Simulation summary

amorphous Al2O3 on amorphous InGa3Zn2O8, Al atom (bonded to 5 O at 1.75 to 2.07 Å; 2.2 Å from the defect's centre; 2.9 Å into the amorphous Al2O3 from the interface) at an O vacancy (charge +2; 5.2 Å into the amorphous Al2O3 from the interface) in a stack; HSE06 ΔSCF (remark: atoms' shifts narrowly missed their lab check; one small model of the interface; the frozen core made Al's shifts 12% off in test molecules); ΔE_B(Al 2p) referenced to the average line position inside the a-Al₂O₃ layer without the defect 1.29 eV
SiO₂/Al₀.₂₅Ga₀.₇₅N (polar faces), Al atom (bonded to 4 N at 1.88 to 1.93 Å; 1.4 Å into the Al0.25Ga0.75N from the interface at the N face (000-1) of Al0.25Ga0.75N) in a stack; r²SCAN ΔSCF on HSE06 geometries (remark: atoms' shifts narrowly missed their lab check; one small model of the interface; the frozen core made Al's shifts 12% off in test molecules); Al 2p core-electron binding energy shift (ΔCEBE), with the Al₀.₂₅Ga₀.₇₅N interior average set to zero 0.26 eV
amorphous Al2O3 on amorphous SiO2, Al atom (bonded to 4 O at 1.74 to 1.82 Å; 2.5 Å from the defect's centre; 0.1 Å into the amorphous Al2O3 from the interface) at interstitial H (charge +1; 1.9 Å into the amorphous SiO2 from the interface) in a stack; r²SCAN ΔSCF on HSE06 geometries (remark: atoms' shifts narrowly missed their lab check; one small model of the interface; the frozen core made Al's shifts 12% off in test molecules); Al 2p core-level shift (CLS) referenced to the same atom in the defect-free cell 1.52 eV
Al₂O₃/Al₀.₂₅Ga₀.₇₅N(0001), Al atom (bonded to 3 O at 1.75 to 1.85 Å and 1 N at 1.88 Å; 3.6 Å from the defect's centre; 0.8 Å into the amorphous Al2O3 from the interface at the N face (000-1) of Al0.25Ga0.75N) at an O vacancy (charge 0; 2.9 Å into the amorphous Al2O3 from the interface at the N face (000-1) of Al0.25Ga0.75N) in a stack; PBEsol ΔSCF on HSE06 geometries (remark: atoms' shifts narrowly missed their lab check; one small model of the interface; the glass has partly ordered; the frozen core made Al's shifts 12% off in test molecules); Al 2p core-level shift (CLS) referenced to the same atom in the defect-free cell 0.10 eV; ΔE_B^initial(Al 2p) vs. the same atom without the defect 0.11 eV; final-state term of ΔE_B(Al 2p) relative to the same atom in the defect-free model -0.01 eV
bilayer of a-Al₂O₃ on top of a-InGaZnO₄, Al atom (bonded to 4 O at 1.76 to 1.81 Å; 3.1 Å from the defect's centre; 1.2 Å into the amorphous Al2O3 from the interface) at an O vacancy (charge 0; 2.0 Å into the amorphous Al2O3 from the interface) in a stack; HSE06 ΔSCF (remark: atoms' shifts narrowly missed their lab check; one small model of the interface; includes a wider rearrangement of the stack; the frozen core made Al's shifts 12% off in test molecules; not converged with the cell's size); Al 2p core-level shift (CLS) referenced to the same atom in the defect-free cell 0.51 eV
aluminum nitride, Sb_{N}, charge 0, atom: Al with 3 N at 1.87 Å and 1 Sb at 2.36 Å, 2.4 Å from the defect; r²SCAN ΔSCF (remark: such values missed their lab check, which had only other elements); Al 2p BE shift vs. pristine crystal -0.60 eV; Al 2p initial-state CLS vs. defect-free bulk -0.24 eV; screening contribution to the Al 2p binding-energy shift with respect to the pristine crystal -0.36 eV
amorphous HfO₂ capacitor with Ti₃AlC(001) electrodes, Al atom (bonded to 7 Ti at 2.68 to 2.92 Å and 1 Hf at 2.75 Å; 3.8 Å from the defect's centre; 0.3 Å into the electrode from the electrode's outer plane) at Si on Hf's site (3.2 Å into the amorphous HfO2 from the electrode's outer plane) in a stack; LAK ΔSCF on r²SCAN geometries (remark: atoms' shifts narrowly missed their lab check; one small model of the interface; the stack's own moments are left out; the frozen core made Al's shifts 12% off in test molecules); Al 2p core-level shift (CLS) referenced to the same atom in the defect-free cell -0.15 eV
α-aluminium oxide, V_{O}-V_{O} associate, charge 0, atom: Al with 4 O at 1.87 to 2.06 Å, 1.7 Å from the defect; HSE06 ΔSCF on r²SCAN geometries (remark: such values missed their lab check, which had only other elements); Al 2p BE shift vs. pristine crystal -0.83 eV